[LAK on r²SCAN geometries] InGaZnO₄ in the amorphous phase, Zn atom (bonded to 4 O; 2.94 Å from the defect) at an O vacancy holding one H (charge +1; as H on metal; the missing O was bonded to 1 In, 1 Ga and 1 Zn; nearest metals Ga at 2.0 Å, Zn at 2.0 Å, In at 2.5 Å, Zn at 3.2 Å and In at 3.4 Å) (remark: such values missed their lab check; a learned potential made the glass; the sign means little, as η is near 1): ⁶⁷Zn quadrupole coupling C_Q (eQV_zz/h) = -20.2 MHz